Crystal & Symmetry & System & Method & Mean Se 3d5/2 core-level shift due to screening [eV] \\
\hline
ScAlSe2Br2 & P-3m1 & element: Se & r2SCAN & 1.08 \\
CaSeO2 & P3 & element: Se & r2SCAN & 1.68 \\
Se2Br2 & P21/c & - & r2SCAN & 0.85 \\